r2SCAN+U predicts that monoclinic Sm2NiPtO6 (space group P21/c, No. 14) (remark: without scattering by spins) has a lattice thermal conductivity along a at 300 K by the Boltzmann equation in r2SCAN+U of 5.47 W/(m K), a lattice thermal conductivity along b at 300 K by the Boltzmann equation in r2SCAN+U of 6.39 W/(m K), a lattice thermal conductivity along c at 300 K by the Boltzmann equation in r2SCAN+U of 5.59 W/(m K), a lattice thermal conductivity in its best direction at 300 K by the Boltzmann equation in r2SCAN+U of 6.39 W/(m K) and a mean lattice thermal conductivity with one isotope of each element at 300 K by the Boltzmann equation in r2SCAN+U of 5.97 W/(m K).
r2SCAN+U+rVV10 gives hexagonal molybdenum triiodide (space group P63/mcm, No. 193) (remark: without scattering by spins) a lattice thermal conductivity along a at 300 K by the Boltzmann equation in r2SCAN+U of 0.48 W/(m K), a lattice thermal conductivity along b at 300 K by the Boltzmann equation in r2SCAN+U of 0.48 W/(m K), a lattice thermal conductivity along c at 300 K by the Boltzmann equation in r2SCAN+U of 6.02 W/(m K), a mean lattice thermal conductivity with one isotope of each element at 300 K by the Boltzmann equation in r2SCAN+U of 2.40 W/(m K) and a lattice thermal conductivity in its best direction at 300 K by the Boltzmann equation in r2SCAN+U of 6.02 W/(m K).
r2SCAN+U+rVV10 predicts that triclinic K2Cu3Ge5O14 (space group P-1, No. 2) (remark: without scattering by spins) has a lattice thermal conductivity along a at 300 K by the Boltzmann equation in r2SCAN+U of 2.07 W/(m K), a lattice thermal conductivity along b at 300 K by the Boltzmann equation in r2SCAN+U of 2.29 W/(m K), a lattice thermal conductivity along c at 300 K by the Boltzmann equation in r2SCAN+U of 2.21 W/(m K), a mean lattice thermal conductivity with one isotope of each element at 300 K by the Boltzmann equation in r2SCAN+U of 2.43 W/(m K) and a lattice thermal conductivity in r2SCAN+U with dispersion forces at 300 K in the best direction of 3.32 W/(m K).
r2SCAN+U predicts that monoclinic Mg2NiO3 (space group C2/m, No. 12) (remark: without scattering by spins) has a lattice thermal conductivity along a at 300 K by the Boltzmann equation in r2SCAN+U of 26.45 W/(m K), a lattice thermal conductivity along b at 300 K by the Boltzmann equation in r2SCAN+U of 22.61 W/(m K), a lattice thermal conductivity along c at 300 K by the Boltzmann equation in r2SCAN+U of 24.86 W/(m K), a lattice thermal conductivity in its best direction at 300 K by the Boltzmann equation in r2SCAN+U of 27.02 W/(m K) and a mean lattice thermal conductivity with one isotope of each element at 300 K by the Boltzmann equation in r2SCAN+U of 25.40 W/(m K).